First-principles data

With r2SCAN molecular dynamics, we obtain for one impact of a neutral 25 eV Ar atom on bare (0001) face of Ru (incident along the normal, on a line that passes 0.77 Å from Ru at the top and 1.30 Å from Ru 2.0 Å below the top, slab at 0 K, depths below the host's highest atom, negative above it) (remark: one trajectory, not a mean) a gain in potential energy (at 37.7 fs) of 7.72 eV, a gain in potential energy (at 48.3 fs) of 9.73 eV, a gain in potential energy (at 67 fs) of 6.58 eV, a gain in potential energy (at 75.8 fs) of 7.87 eV, a gain in potential energy (at 84.5 fs) of 8.78 eV and a gain in potential energy (at 102 fs) of 9.32 eV.
Calculations on the recoil ejection of Cl from the surface of reconstructed bare monoclinic HfO2(001) with 2.8 nm⁻² of O sites then each taken by 2 Cl (kick along the outward normal to the Cl atom, which has 3 Cl-Hf bonds to the surface and lies 2.26 Å below the highest atom, 1.06 nm² cell at 0 K, one trajectory after a recoil of 7.568 eV) with r2SCAN molecular dynamics yield a gain in potential energy (at 73.26 fs) of 4.68 eV, a gain in potential energy (at 89.57 fs) of 5.16 eV and a gain in potential energy (at 104.3 fs) of 5.46 eV.
Calculations on one impact of a neutral 25 eV Kr atom on bare (110) face of Mo (incident along the normal, on a line that passes 0.87 Å from Mo at the top and 0.84 Å from Mo 2.1 Å below the top, slab at 0 K, depths below the host's highest atom, negative above it) with r2SCAN molecular dynamics (remark: one trajectory, not a mean) yield a gain in potential energy (at 51.2 fs) of 8.13 eV, a gain in potential energy (at 77 fs) of 10.98 eV, a gain in potential energy (at 104.4 fs) of 12.54 eV, a gain in potential energy (at 130.3 fs) of 15.17 eV, a gain in potential energy (at 179.2 fs) of 12.03 eV and a gain in potential energy (at 203.5 fs) of 10.30 eV.
Calculations on the recoil ejection of B from the surface of free monolayer of h-BN (kick 50° from the outward normal at a random open azimuth to the B atom, which has 3 B-N bonds to the surface and is outermost, 4.06 nm² cell at 0 K, one trajectory after a recoil of 20.46 eV) with r2SCAN molecular dynamics yield a gain in potential energy (at 82.53 fs) of 17.70 eV.
Calculations on one impact of a neutral 25 eV Ar atom on Si(100)-(2×1) bearing one H on each dimer atom, 6.8 per nm² of these then exchanged for F (incident along the normal, aimed at a point 0.1 Å from the highest Si atom, on a line that passes 0.59 Å from F 1.5 Å above the top and 0.10 Å from Si at the top, slab at 0 K, depths below the host's highest atom, negative above it) with r2SCAN molecular dynamics (remark: one trajectory, not a mean) yield a gain in potential energy (at 1.2 fs) of -0.01 eV, a gain in potential energy (at 7.1 fs) of 0.13 eV, a gain in potential energy (at 13.1 fs) of 1.78 eV, a gain in potential energy (at 19.7 fs) of 8.13 eV, a gain in potential energy (at 21.3 fs) of 8.52 eV and a gain in potential energy (at 30.3 fs) of 2.40 eV.
Calculations on one impact of a neutral 25 eV Ar atom on W(110) loaded with 14.2 F per nm², starting from the bare surface (incident along the normal, aimed at a point 0.1 Å from the highest atom, which is F, on a line that passes 0.08 Å from F 1.6 Å above the top and 1.37 Å from W at the top, slab at 0 K, depths below the host's highest atom, negative above it) with r2SCAN molecular dynamics (remark: one trajectory, not a mean) yield a gain in potential energy (at 79.3 fs) of 12.87 eV, a gain in potential energy (at 106.2 fs) of 13.93 eV, a gain in potential energy (at 132.3 fs) of 15.35 eV, a gain in potential energy (at 158.2 fs) of 13.12 eV, a gain in potential energy (at 200.7 fs) of 11.00 eV and a gain in potential energy (at 370.7 fs) of 8.32 eV.